Relaxed structures from a DFT study of interstitial H near the interface of HfSiO4 on Si(001)

They can include metastable forms and reference structures, such as a clean host or a free molecule. Learned potentials proposed many of the starting structures, and made any amorphous part.

A periodic cell (H5Hf19O88Si123, charge +1), relaxed in r2SCAN:
235
Lattice="10.8885 0 0 0 10.8885 0 -1.2979 0.0441 32.6726" pbc="T T T"
O 1.22 3.933 0.05
O 9.252 1.418 0.131
O 3.608 6.813 0.072
Si 0.265 5.221 0.429
Si 4.84 5.768 0.415
Si 5.644 10.241 0.415
Si 8.114 2.495 0.612
Si 7.449 8.643 0.596
Si 10.362 0.342 0.672
Si 2.293 2.88 0.73
Si 2.561 7.924 0.702
Si 6.489 1.234 1.745
Si 9.344 4.172 1.704
Si 6.465 6.872 1.772
Si 3.864 9.527 1.824
Si 3.858 4.147 1.886
Si 9.2 9.562 1.86
Si 1.05 1.412 2.029
Si 1.118 6.719 2.038
Si 5.202 2.68 3.133
Si 7.895 5.469 3.051
Si 10.571 8.165 3.192
Si 2.498 10.889 3.191
Si 7.866 0.02 3.252
Si 10.588 2.846 3.272
Si 5.136 8.149 3.259
Si 2.517 5.423 3.367
Si 6.573 4.08 4.481
Si 9.21 6.784 4.518
Si 1.126 9.509 4.514
Si 3.818 1.383 4.562
Si 9.224 1.421 4.577
Si 6.507 9.54 4.597
Si 1.09 4.097 4.668
Si 3.836 6.823 4.676
Si -0.203 0.055 5.839
Si 7.893 2.772 5.945
Si 5.223 5.424 5.927
Si 10.585 5.481 5.945
Si 7.84 8.107 5.898
Si 5.145 0.015 5.952
Si 2.45 2.708 5.969
Si 2.438 8.191 5.968
Si 9.474 9.334 7.037
Si 1.085 1.358 7.336
Si 6.455 1.459 7.279
Si 3.808 4.112 7.288
Si 9.24 4.123 7.326
Si 1.072 6.822 7.302
Si 6.527 6.789 7.348
Si 3.783 9.562 7.334
H 8.558 10.338 7.847
Si 2.441 5.468 8.64
Si 2.436 0.021 8.715
Si -0.284 2.753 8.671
Si 5.133 2.788 8.682
Si 7.888 5.454 8.72
Si -0.251 8.165 8.691
Si 5.137 8.174 8.677
Si 7.651 0.246 8.876
Si 3.808 1.412 10.04
Si 1.098 4.121 10.024
Si 3.76 6.823 10.047
Si 9.235 6.851 10.05
Si 9.239 1.438 10.088
Si 6.498 4.109 10.076
Si 1.064 9.547 10.064
Si 6.479 9.518 10.089
Si 5.148 0.055 11.418
Si 2.48 2.791 11.395
Si -0.261 5.498 11.376
Si 5.128 5.484 11.417
Si 2.408 8.174 11.438
Si 7.886 8.193 11.442
Si -0.325 10.894 11.397
Si 7.827 2.739 11.46
Si 1.092 1.391 12.643
Si 9.24 4.144 12.688
Si 3.804 9.562 12.744
Si 3.819 4.131 12.837
Si 1.058 6.811 12.833
Si 6.48 6.84 12.78
Si 9.22 9.566 12.819
Si 6.474 1.365 12.867
Si -0.242 2.768 13.941
Si 2.42 0.053 14.024
Si 7.839 5.418 14.065
Si 2.457 5.483 14.215
Si -0.331 8.178 14.176
Si 5.156 8.255 14.156
Si 7.835 10.873 14.225
Si 5.138 2.759 14.257
Si 9.301 1.462 15.301
Si 1.043 4.046 15.431
Si 9.075 6.837 15.45
Si 1.133 9.57 15.415
Si 3.654 1.392 15.518
Si 6.59 4.085 15.594
Si 3.842 6.881 15.562
Si 6.51 9.505 15.698
Si -0.152 0.201 16.613
Si -0.508 5.315 16.598
Si 5.609 5.887 16.729
Si 8.347 2.977 16.811
Si 2.721 8.538 16.838
Si 4.885 10.8 16.834
Si 1.997 2.451 16.901
Si 7.308 7.556 16.904
O 9.349 4.215 17.255
O 0.882 1.279 17.362
O 3.839 9.647 17.516
H 9.952 10.347 17.628
O 0.318 6.198 17.675
O 5.346 0.825 18.116
O 8.197 2.041 18.104
H 5.232 5.529 18.118
O 2.053 8.225 18.293
O 2.361 2.985 18.379
O 7.615 7.55 18.51
Hf 0.568 7.173 19.329
O 3.137 0.647 19.622
Si 4.77 1.004 19.615
O -0.322 0.454 19.843
O 9.897 8.571 19.777
Hf 3.181 9.424 19.926
Hf 8.827 1.723 19.969
Hf 1.506 2.107 20.005
O 9.8 5.89 20.009
O 4.143 7.738 20.079
O 5.078 2.453 20.232
O -0.127 3.267 20.152
O 4.328 5.051 20.248
O 7.496 0.39 20.306
O 1.938 6.253 20.323
O 8.309 3.641 20.447
Hf 8.23 7.295 20.38
O 1.254 9.21 20.363
Si -0.245 9.847 20.52
O 5.187 10.541 20.48
Si 9.699 4.393 20.726
Si 3.51 6.375 20.732
Si 4.236 3.628 21.013
O 2.694 3.181 21.104
O 7.588 8.993 21.282
Si 6.609 10.366 21.451
O 7.034 6.229 21.661
O 1.379 0.953 21.894
O 9.323 1.667 22.109
O 3.158 9.764 22.063
O -0.642 9.913 22.081
O 9.941 4.735 22.3
O 3.616 6.579 22.312
O 9.286 7.365 22.351
O 4.898 3.887 22.502
O 5.724 9.247 22.614
Si 2.659 0.301 22.726
O 6.903 0.575 22.66
O 3.832 1.356 22.916
Si 8.011 1.673 23.128
Si 9.652 6.039 23.228
Hf 7.337 8.007 23.207
Hf -0.191 0.402 23.325
Hf 6.545 5.043 23.333
Hf 4.126 8.189 23.336
O 7.329 3.115 23.376
O 5.728 6.967 23.911
O 2.074 7.996 24.025
O 8.24 5.91 24.061
O 1.845 10.909 24.112
Hf 4.571 2.681 24.198
O 0.038 6.185 24.186
O 8.899 1 24.356
O 7.827 9.148 24.669
Si 1.339 6.818 24.884
O 5.671 1.302 25.018
O -0.239 10.023 24.961
O 5.616 4.385 25.168
O 2.442 5.665 25.209
O 3.967 9.215 25.169
O 3.009 3.111 25.327
Hf 1.738 9.431 25.727
Hf 8.856 10.325 25.8
Si 2.525 4.388 26.202
O 0.963 7.676 26.207
Si 5.907 1.098 26.581
Si 4.534 9.267 26.69
O 7.445 0.684 26.919
O -1.054 1.178 26.948
O 1.064 4.276 26.925
O 5.658 8.162 27.063
O 5.064 10.727 27.089
Hf 5.711 4.422 27.205
O 1.203 10.615 27.235
O 5.622 2.495 27.306
O 3.583 4.608 27.445
O 8.977 9.174 27.406
O 3.167 9.094 27.529
O 7.627 4.716 27.731
Si 0.209 0.775 27.817
O 1.136 2.014 28.387
O 5.19 6.141 28.64
Si 5.803 7.648 28.62
Hf 8.406 1.1 28.675
Hf 0.601 4.091 28.77
O 9.57 3.21 28.884
Si 8.47 8.894 28.904
Si 8.647 4.602 28.98
O 7.385 7.678 29.003
O 3.545 0.844 29.051
O -0.921 5.615 29.05
O -0.591 0.31 29.186
O 5.25 3.805 29.544
O 7.841 10.27 29.47
Si 2.317 1.695 29.566
O 1.623 5.716 29.631
O 4.908 8.562 29.59
Hf 3.349 9.773 29.637
Hf 3.682 5.043 29.681
O 7.177 2.074 29.79
O -1.085 8.512 29.816
O 2.41 3.307 29.889
O 1.616 8.766 29.915
O 7.726 4.556 30.326
Si 6.551 3.404 30.422
Hf 0.179 7.015 30.369
O 1.584 0.665 30.597
Hf 0.204 10.097 30.721
O 3.857 10.264 31.548
O 3.99 5.382 31.579
O -0.945 6.099 31.709
H 6.587 8.277 31.906
O 6.117 3.195 31.96
O 0.411 8.419 32.048
O -1.023 10.782 32.045
H 1.702 2.207 32.324

A periodic cell (H5Hf19O88Si123, net moment 1 μB), relaxed in r2SCAN:
235
Lattice="10.8885 0 0 0 10.8885 0 -1.2979 0.0441 32.6726" pbc="T T T"
O 1.164 3.946 0.039
O 3.58 6.839 0.047
O 9.239 1.469 0.119
Si 0.23 5.245 0.439
Si 4.811 5.794 0.418
Si 5.616 10.262 0.434
Si 8.089 2.527 0.618
Si 7.42 8.669 0.606
Si 10.337 0.382 0.667
Si 2.249 2.904 0.722
Si 2.541 7.944 0.714
Si 6.468 1.257 1.747
Si 9.31 4.207 1.719
Si 6.435 6.895 1.777
Si 3.833 9.547 1.846
Si 3.811 4.171 1.871
Si 9.176 9.607 1.851
Si 1.028 1.432 2.035
Si 1.092 6.743 2.045
Si 5.152 2.701 3.106
Si 7.87 5.512 3.069
Si 2.455 0.015 3.222
Si 10.55 8.217 3.179
Si 7.846 0.048 3.266
Si 10.566 2.867 3.275
Si 5.115 8.168 3.273
Si 2.489 5.443 3.374
Si 6.514 4.103 4.444
Si 9.178 6.872 4.513
Si 3.797 1.403 4.566
Si 9.22 1.445 4.592
Si 1.07 9.541 4.559
Si 6.493 9.554 4.611
Si 1.066 4.112 4.678
Si 3.808 6.841 4.687
Si 10.603 0.045 5.913
Si 7.802 2.775 5.883
Si 5.206 5.441 5.928
Si 10.577 5.572 5.887
Si 5.138 0.039 5.953
Si 2.438 2.726 5.979
Si 2.415 8.21 5.98
Si 7.856 8.187 5.952
Si 8.981 4.378 7.084
Si 1.139 1.296 7.325
Si 6.514 1.4 7.301
Si 3.825 4.099 7.295
Si 1.05 6.845 7.321
Si 6.507 6.827 7.331
Si 3.801 9.554 7.34
Si 9.251 9.556 7.275
H 9.953 3.429 7.97
Si 7.887 0.017 8.631
Si 2.446 5.465 8.631
Si 5.171 2.749 8.668
Si 7.836 5.517 8.73
Si -0.289 8.21 8.667
Si 5.149 8.186 8.683
Si 2.466 10.876 8.726
Si -0.026 2.485 8.931
Si 3.84 1.392 10.04
Si 3.78 6.809 10.04
Si 9.268 6.848 10.045
Si 6.553 9.543 10.03
Si 9.214 1.303 10.084
Si 1.181 4.115 10.082
Si 6.516 4.083 10.066
Si 1.075 9.516 10.066
Si 5.202 0.027 11.386
Si 7.861 2.696 11.422
Si 2.541 2.768 11.427
Si -0.245 5.477 11.372
Si 5.151 5.462 11.409
Si 2.431 8.151 11.434
Si 7.899 8.182 11.423
Si -0.303 10.853 11.418
Si 1.12 1.366 12.642
Si 9.261 4.104 12.668
Si 3.843 9.546 12.72
Si 1.084 6.787 12.83
Si 6.507 6.822 12.765
Si 9.247 9.52 12.832
Si 6.508 1.34 12.852
Si 3.871 4.109 12.858
Si -0.214 2.744 13.935
Si 2.456 0.028 14.013
Si 7.867 5.391 14.046
Si 5.181 8.236 14.145
Si 2.487 5.461 14.212
Si -0.303 8.141 14.19
Si 7.866 10.848 14.22
Si 5.186 2.729 14.262
Si 9.333 1.436 15.3
Si 1.069 4.025 15.424
Si 1.167 9.55 15.411
Si 3.683 1.367 15.514
Si 9.1 6.799 15.452
Si 6.628 4.065 15.59
Si 3.87 6.862 15.557
Si 6.532 9.484 15.693
Si -0.114 0.183 16.614
Si -0.482 5.283 16.601
Si 5.636 5.863 16.722
Si 8.378 2.954 16.805
Si 2.749 8.516 16.834
Si 4.908 10.779 16.836
Si 2.026 2.434 16.893
Si 7.33 7.534 16.896
O 9.394 4.173 17.273
O 0.915 1.261 17.383
O 3.861 9.629 17.539
H 9.995 10.323 17.63
O 0.339 6.168 17.685
O 5.362 0.813 18.12
O 8.204 2.023 18.103
H 5.261 5.509 18.113
O 2.079 8.2 18.295
O 2.382 2.98 18.375
O 7.629 7.534 18.51
Hf 0.58 7.163 19.322
O 3.147 0.639 19.623
Si 4.78 0.996 19.613
O -0.319 0.448 19.841
O 9.908 8.56 19.778
Hf 3.192 9.412 19.898
Hf 8.833 1.717 19.961
Hf 1.511 2.093 19.98
O 9.806 5.883 20.012
O 4.151 7.729 20.106
O 5.086 2.444 20.235
O -0.119 3.259 20.151
O 7.504 0.383 20.308
O 4.326 5.044 20.257
O 1.938 6.25 20.341
O 1.266 9.215 20.346
O 8.317 3.634 20.446
Hf 8.237 7.288 20.375
Si -0.235 9.841 20.513
O 5.195 10.534 20.48
Si 9.707 4.385 20.723
Si 3.51 6.366 20.748
Si 4.234 3.615 21.011
O 2.694 3.165 21.095
O 7.592 8.986 21.282
Si 6.615 10.361 21.45
O 7.036 6.223 21.663
O 1.379 0.946 21.888
O 9.329 1.66 22.109
O 3.163 9.758 22.059
O -0.633 9.903 22.075
O 9.946 4.727 22.3
O 3.617 6.563 22.33
O 9.287 7.358 22.355
O 4.895 3.877 22.504
O 5.73 9.245 22.616
Si 2.659 0.294 22.718
O 6.907 0.573 22.659
O 3.827 1.351 22.921
Si 8.014 1.672 23.124
Si 9.652 6.03 23.228
Hf 7.339 8.002 23.205
Hf -0.19 0.397 23.317
Hf 6.543 5.039 23.332
Hf 4.124 8.192 23.33
O 7.338 3.116 23.369
O 5.73 6.967 23.91
O 2.07 7.998 24.021
O 8.241 5.899 24.062
O 1.843 10.903 24.106
Hf 4.557 2.683 24.201
O 0.037 6.18 24.187
O 8.899 1 24.354
O 7.833 9.145 24.667
Si 1.336 6.821 24.882
O 5.671 1.312 25.015
O -0.242 10.023 24.959
O 5.608 4.383 25.168
O 2.439 5.669 25.209
O 3.966 9.214 25.165
O 2.993 3.113 25.33
Hf 1.736 9.435 25.727
Hf 8.855 10.327 25.799
Si 2.516 4.394 26.205
O 0.958 7.679 26.203
Si 5.903 1.104 26.578
Si 4.523 9.275 26.69
O 7.439 0.687 26.918
O -1.062 1.187 26.945
O 1.056 4.289 26.929
O 5.652 8.175 27.064
O 5.052 10.738 27.08
Hf 5.702 4.429 27.211
O 1.197 10.633 27.221
O 5.618 2.5 27.304
O 3.577 4.615 27.442
O 8.972 9.178 27.406
O 3.154 9.104 27.522
O 7.619 4.728 27.73
Si 0.202 0.786 27.815
O 1.127 2.027 28.387
O 5.178 6.156 28.639
Si 5.793 7.661 28.622
Hf 8.4 1.111 28.676
Hf 0.591 4.106 28.776
O 9.561 3.22 28.882
Si 8.464 8.902 28.906
Si 8.64 4.614 28.981
O 7.377 7.688 29.003
O 3.535 0.856 29.051
O -0.929 5.625 29.052
O -0.597 0.316 29.18
O 5.244 3.821 29.533
O 7.832 10.28 29.465
Si 2.308 1.707 29.567
O 1.612 5.728 29.633
O 4.899 8.579 29.586
Hf 3.67 5.058 29.689
Hf 3.338 9.789 29.657
O 7.166 2.088 29.783
O -1.093 8.523 29.82
O 2.402 3.319 29.887
O 1.607 8.781 29.922
O 7.716 4.568 30.324
Si 6.54 3.417 30.422
Hf 0.174 7.033 30.391
O 1.575 0.678 30.596
Hf 0.188 10.116 30.735
O 3.97 5.403 31.578
O 3.835 10.274 31.556
O -0.964 6.125 31.712
H 6.545 8.307 31.91
O 6.094 3.217 31.954
O -1.051 10.825 32.029
O 0.388 8.448 32.057
H 1.654 2.239 32.307

A periodic cell (H5Hf19O88Si123, charge -1), relaxed in r2SCAN:
235
Lattice="10.8885 0 0 0 10.8885 0 -1.2979 0.0441 32.6726" pbc="T T T"
O 1.211 3.948 0.045
O 3.591 6.824 0.049
O 9.248 1.446 0.127
Si 4.827 5.786 0.438
Si 5.636 10.257 0.44
Si 0.255 5.231 0.452
Si 8.106 2.515 0.631
Si 7.438 8.66 0.619
Si 10.347 0.36 0.682
Si 2.283 2.897 0.74
Si 2.559 7.935 0.725
Si 9.327 4.204 1.724
Si 6.482 1.251 1.758
Si 6.453 6.888 1.796
Si 3.857 9.54 1.847
Si 3.845 4.163 1.9
Si 9.193 9.581 1.878
Si 1.043 1.422 2.031
Si 1.107 6.736 2.054
Si 5.196 2.7 3.147
Si 7.898 5.514 3.097
Si 2.475 0.008 3.213
Si 10.556 8.175 3.217
Si 7.848 0.033 3.275
Si 10.582 2.863 3.273
Si 5.14 8.173 3.291
Si 2.51 5.444 3.384
Si 6.568 4.104 4.498
Si 1.087 9.532 4.542
Si 3.807 1.398 4.567
Si 9.223 1.44 4.575
Si 9.175 6.86 4.591
Si 6.532 9.529 4.648
Si 1.082 4.111 4.676
Si 3.83 6.842 4.697
Si 5.14 0.027 5.942
Si 10.643 0.07 5.854
Si 10.567 5.494 5.942
Si 2.45 2.725 5.98
Si 7.875 2.772 5.951
Si 5.239 5.46 5.95
Si 2.417 8.204 5.983
Si 7.968 8.282 6.045
Si 1.073 1.364 7.316
Si 6.482 1.41 7.291
Si 3.832 4.115 7.292
Si 9.235 4.125 7.33
Si 1.057 6.813 7.311
Si 6.57 6.85 7.323
Si 3.789 9.566 7.338
Si 9.438 9.753 7.478
H 10.373 10.707 8.504
Si 2.442 5.46 8.633
Si 2.417 0.015 8.701
Si 7.804 0.053 8.659
Si -0.298 2.735 8.668
Si 5.154 2.76 8.665
Si 7.876 5.464 8.709
Si -0.267 8.139 8.688
Si 5.149 8.173 8.678
Si 3.812 1.394 10.023
Si 9.199 1.366 10.007
Si 1.089 4.11 10.01
Si 3.764 6.818 10.037
Si 1.051 9.521 10.043
Si 6.507 9.553 10.037
Si 6.502 4.095 10.063
Si 9.247 6.826 10.053
Si 5.165 0.037 11.393
Si 7.848 2.708 11.413
Si 2.478 2.775 11.375
Si -0.261 5.477 11.381
Si 5.132 5.472 11.398
Si 2.419 8.174 11.425
Si 7.88 8.194 11.41
Si -0.335 10.888 11.352
Si 1.084 1.368 12.619
Si 9.236 4.112 12.672
Si 3.819 9.555 12.727
Si 6.481 1.361 12.841
Si 3.819 4.119 12.817
Si 1.066 6.807 12.819
Si 6.489 6.833 12.757
Si 9.226 9.561 12.796
Si -0.239 2.747 13.927
Si 2.424 0.04 14.002
Si 7.847 5.407 14.043
Si 5.166 8.247 14.139
Si 5.143 2.746 14.236
Si 2.46 5.474 14.198
Si -0.329 8.176 14.162
Si 7.841 10.866 14.207
Si 9.313 1.444 15.299
Si 1.047 4.033 15.413
Si 9.082 6.826 15.435
Si 1.14 9.568 15.408
Si 3.655 1.378 15.502
Si 3.853 6.87 15.545
Si 6.593 4.077 15.573
Si 6.515 9.497 15.686
Si -0.134 0.197 16.621
Si -0.508 5.297 16.578
Si 5.62 5.878 16.716
Si 8.349 2.968 16.79
Si 2.731 8.523 16.816
Si 4.888 10.79 16.822
Si 2.006 2.446 16.885
Si 7.316 7.548 16.889
O 9.354 4.201 17.255
O 0.892 1.279 17.402
O 3.839 9.64 17.54
H 9.978 10.339 17.641
O 0.315 6.17 17.679
O 5.347 0.82 18.112
O 8.192 2.049 18.105
H 5.247 5.529 18.11
O 2.073 8.197 18.287
O 2.377 2.987 18.37
O 7.619 7.538 18.51
Hf 0.573 7.162 19.307
O 3.141 0.64 19.625
Si 4.774 0.997 19.607
O -0.325 0.452 19.842
O 9.906 8.56 19.776
Hf 3.187 9.409 19.867
Hf 8.827 1.725 19.95
Hf 1.503 2.09 19.959
O 9.799 5.884 20.013
O -0.128 3.259 20.145
O 4.143 7.728 20.107
O 5.081 2.442 20.237
O 7.504 0.384 20.302
O 4.318 5.041 20.259
O 1.929 6.248 20.332
O 1.265 9.223 20.335
Hf 8.232 7.289 20.364
O 8.31 3.637 20.457
Si -0.237 9.842 20.507
O 5.194 10.534 20.471
Si 9.703 4.386 20.723
Si 3.5 6.364 20.744
Si 4.224 3.611 21.01
O 2.685 3.158 21.088
O 7.591 8.987 21.276
Si 6.613 10.361 21.439
O 7.033 6.223 21.661
O 1.375 0.945 21.887
O 3.162 9.757 22.05
O 9.327 1.659 22.107
O -0.633 9.898 22.071
O 9.95 4.728 22.299
O 3.605 6.56 22.326
O 9.283 7.358 22.357
O 4.887 3.874 22.503
O 5.729 9.244 22.607
Si 2.657 0.291 22.71
O 6.905 0.569 22.653
O 3.825 1.349 22.921
Si 8.013 1.668 23.121
Si 9.649 6.03 23.227
Hf 7.335 8.002 23.198
Hf -0.189 0.392 23.312
Hf 6.537 5.038 23.328
Hf 4.117 8.194 23.316
O 7.328 3.109 23.368
O 5.725 6.964 23.9
O 2.069 7.992 24.02
O 8.238 5.89 24.06
O 1.845 10.896 24.101
Hf 4.564 2.677 24.202
O 0.032 6.179 24.189
O 8.896 0.994 24.352
O 7.833 9.139 24.665
Si 1.334 6.816 24.883
O 5.673 1.299 25.015
O -0.241 10.019 24.954
O 5.611 4.379 25.169
O 2.434 5.662 25.209
O 3.974 9.208 25.156
O 2.999 3.11 25.327
Hf 1.744 9.43 25.725
Hf 8.859 10.321 25.798
Si 2.521 4.388 26.207
O 0.957 7.677 26.202
Si 5.907 1.092 26.579
Si 4.527 9.26 26.684
O 7.445 0.683 26.919
O -1.055 1.177 26.948
O 1.062 4.277 26.933
O 5.653 8.156 27.054
O 5.064 10.72 27.079
Hf 5.705 4.418 27.217
O 1.208 10.639 27.207
O 5.612 2.488 27.3
O 3.584 4.61 27.441
O 8.983 9.17 27.403
O 3.155 9.095 27.509
O 7.627 4.71 27.728
Si 0.21 0.779 27.818
O 1.132 2.019 28.395
O 5.189 6.143 28.64
Si 5.803 7.649 28.615
Hf 8.41 1.098 28.68
Hf 0.6 4.099 28.783
O 9.569 3.205 28.885
Si 8.479 8.889 28.904
Si 8.648 4.599 28.981
O -0.921 5.609 29.05
O 7.388 7.676 28.988
O 3.538 0.85 29.05
O -0.586 0.298 29.179
O 5.253 3.81 29.535
O 7.841 10.265 29.46
Si 2.313 1.699 29.576
O 1.623 5.72 29.635
O 4.91 8.571 29.573
Hf 3.68 5.049 29.707
Hf 3.354 9.785 29.671
O 7.171 2.077 29.774
O -1.082 8.509 29.82
O 2.411 3.312 29.89
O 1.623 8.781 29.922
O 7.723 4.554 30.321
Si 6.548 3.402 30.427
Hf 0.187 7.024 30.408
O 1.58 0.674 30.605
Hf 0.198 10.106 30.749
O 3.98 5.395 31.586
O 3.858 10.267 31.553
O -0.945 6.105 31.713
H 6.561 8.298 31.921
O 6.11 3.196 31.956
O -1.054 10.804 32.028
O 0.405 8.435 32.056
H 1.697 2.243 32.322

A periodic cell (H5Hf19O88Si123, charge -1), relaxed in r2SCAN:
235
Lattice="10.8885 0 0 0 10.8885 0 -1.2979 0.0441 32.6726" pbc="T T T"
O 1.205 3.942 0.041
O 3.577 6.812 0.044
O 9.231 1.423 0.118
Si 4.816 5.778 0.434
Si 5.632 10.253 0.443
Si 0.248 5.222 0.454
Si 8.099 2.499 0.626
Si 7.433 8.658 0.615
Si 10.34 0.351 0.68
Si 2.274 2.89 0.742
Si 2.55 7.925 0.724
Si 9.323 4.178 1.723
Si 6.476 1.245 1.766
Si 6.446 6.883 1.782
Si 3.847 9.532 1.843
Si 3.837 4.154 1.9
Si 9.19 9.57 1.878
Si 1.031 1.416 2.033
Si 1.101 6.726 2.057
Si 7.881 5.491 3.067
Si 5.187 2.696 3.15
Si 10.561 8.176 3.221
Si 2.461 10.885 3.208
Si 7.856 0.03 3.275
Si 10.567 2.839 3.288
Si 5.125 8.156 3.281
Si 2.5 5.43 3.388
Si 6.566 4.101 4.491
Si 9.186 6.809 4.547
Si 3.792 1.387 4.559
Si 9.214 1.422 4.613
Si 1.086 9.535 4.564
Si 6.501 9.538 4.624
Si 1.07 4.097 4.684
Si 3.82 6.831 4.698
Si 5.119 0.029 5.948
Si 10.606 0.026 5.924
Si 5.215 5.432 5.939
Si 2.435 2.704 5.984
Si 7.863 2.771 5.954
Si 10.564 5.486 5.961
Si 7.861 8.145 5.953
Si 2.421 8.201 5.983
Si 1.065 1.352 7.345
Si 6.45 1.434 7.272
Si 3.811 4.103 7.296
Si 9.231 4.108 7.339
Si 1.058 6.828 7.317
Si 9.285 9.484 7.252
Si 3.792 9.554 7.346
H 9.026 1.172 7.43
Si 6.52 6.805 7.352
Si 8.088 0.227 8.429
Si 2.459 5.485 8.637
Si 2.436 0.019 8.713
Si -0.28 2.749 8.698
Si 5.141 2.761 8.671
Si 7.891 5.464 8.716
Si -0.284 8.175 8.669
Si 5.197 8.225 8.707
Si 6.652 9.656 9.941
Si 3.825 1.397 10.043
Si 1.117 4.128 10.014
Si 3.796 6.845 10.025
Si 9.245 1.407 10.079
Si 6.509 4.093 10.062
Si 9.249 6.851 10.056
Si 1.06 9.529 10.053
Si 5.221 0.026 11.349
Si 7.848 2.713 11.438
Si 2.496 2.788 11.383
Si -0.246 5.494 11.371
Si 5.147 5.486 11.399
Si 2.432 8.177 11.422
Si 7.874 8.226 11.387
Si -0.311 10.896 11.394
Si 1.113 1.384 12.634
Si 9.251 4.129 12.669
Si 6.511 6.85 12.748
Si 3.849 9.575 12.7
Si 6.483 1.355 12.843
Si 3.837 4.13 12.821
Si 1.076 6.817 12.82
Si 9.231 9.553 12.799
Si -0.227 2.759 13.927
Si 2.458 0.049 14.001
Si 7.86 5.421 14.042
Si 5.177 8.257 14.127
Si 5.158 2.753 14.238
Si 2.474 5.483 14.198
Si -0.315 8.183 14.168
Si 7.855 10.871 14.207
Si 9.325 1.454 15.298
Si 1.059 4.043 15.414
Si 9.096 6.834 15.441
Si 1.162 9.579 15.404
Si 3.673 1.388 15.51
Si 3.867 6.882 15.538
Si 6.61 4.085 15.57
Si 6.525 9.504 15.683
Si -0.116 0.209 16.615
Si -0.496 5.303 16.582
Si 5.631 5.885 16.71
Si 8.361 2.975 16.79
Si 2.745 8.531 16.816
Si 4.902 10.797 16.826
Si 2.021 2.457 16.887
Si 7.325 7.555 16.887
O 9.369 4.204 17.259
O 0.905 1.29 17.403
O 3.852 9.647 17.544
H 9.995 10.346 17.632
O 0.327 6.174 17.683
O 5.359 0.826 18.117
O 8.198 2.054 18.103
H 5.253 5.537 18.103
O 2.085 8.202 18.286
O 2.386 2.999 18.373
O 7.622 7.547 18.509
Hf 0.58 7.172 19.307
O 3.146 0.648 19.623
Si 4.778 1.005 19.608
O -0.322 0.46 19.839
O 9.91 8.567 19.774
Hf 3.193 9.416 19.864
Hf 8.83 1.733 19.95
Hf 1.506 2.097 19.955
O 9.803 5.892 20.011
O -0.126 3.265 20.143
O 4.148 7.735 20.112
O 5.084 2.45 20.239
O 7.506 0.392 20.302
O 4.319 5.048 20.259
O 1.932 6.258 20.337
O 1.269 9.233 20.329
Hf 8.236 7.296 20.363
O 8.313 3.645 20.455
Si -0.233 9.851 20.504
O 5.197 10.541 20.472
Si 9.706 4.394 20.72
Si 3.503 6.371 20.747
Si 4.225 3.618 21.011
O 2.686 3.164 21.088
O 7.594 8.994 21.276
Si 6.616 10.368 21.44
O 7.036 6.23 21.66
O 1.377 0.952 21.885
O 3.163 9.763 22.05
O 9.329 1.666 22.108
O -0.629 9.906 22.068
O 9.952 4.735 22.297
O 3.608 6.564 22.329
O 9.285 7.365 22.356
O 4.887 3.882 22.504
O 5.731 9.25 22.608
Si 2.658 0.297 22.708
O 6.908 0.575 22.653
O 3.827 1.355 22.92
Si 8.014 1.675 23.121
Si 9.65 6.036 23.225
Hf 7.337 8.008 23.197
Hf -0.188 0.4 23.31
Hf 6.538 5.045 23.326
Hf 4.118 8.201 23.315
O 7.329 3.116 23.368
O 5.727 6.971 23.9
O 2.07 7.996 24.02
O 8.239 5.896 24.058
O 1.847 10.902 24.1
Hf 4.566 2.682 24.201
O 0.033 6.184 24.188
O 8.898 1.001 24.352
O 7.835 9.144 24.664
Si 1.334 6.821 24.882
O 5.673 1.303 25.014
O -0.24 10.025 24.952
O 5.613 4.385 25.169
O 2.432 5.666 25.211
O 3.973 9.212 25.157
O 2.999 3.114 25.326
Hf 1.744 9.435 25.723
Hf 8.86 10.326 25.796
Si 2.519 4.391 26.207
O 0.957 7.683 26.201
Si 5.907 1.095 26.578
Si 4.526 9.264 26.685
O 7.444 0.686 26.919
O -1.056 1.18 26.949
O 1.061 4.278 26.934
O 5.652 8.159 27.055
O 5.063 10.724 27.079
Hf 5.704 4.421 27.216
O 1.207 10.64 27.208
O 5.609 2.491 27.298
O 3.582 4.613 27.441
O 8.983 9.173 27.402
O 3.155 9.098 27.511
O 7.625 4.709 27.732
Si 0.209 0.779 27.819
O 1.13 2.019 28.397
O 5.187 6.145 28.641
Si 5.802 7.65 28.615
Hf 8.409 1.096 28.68
Hf 0.597 4.098 28.784
O 9.567 3.202 28.888
Si 8.479 8.889 28.902
Si 8.645 4.596 28.985
O 7.388 7.676 28.987
O 3.537 0.85 29.053
O -0.925 5.607 29.054
O -0.586 0.296 29.18
O 5.249 3.81 29.534
O 7.841 10.263 29.462
Si 2.311 1.699 29.577
O 1.618 5.719 29.636
O 4.911 8.573 29.575
Hf 3.677 5.049 29.704
Hf 3.353 9.785 29.673
O 7.166 2.075 29.771
O -1.082 8.506 29.818
O 2.409 3.312 29.891
O 1.624 8.78 29.927
O 7.719 4.55 30.325
Si 6.542 3.398 30.426
Hf 0.181 7.019 30.413
O 1.579 0.673 30.606
Hf 0.197 10.103 30.747
O 3.975 5.388 31.585
O 3.856 10.269 31.556
O -0.954 6.101 31.717
H 6.556 8.3 31.916
O 6.102 3.186 31.954
O -1.054 10.799 32.029
O 0.397 8.43 32.058
H 1.69 2.232 32.327
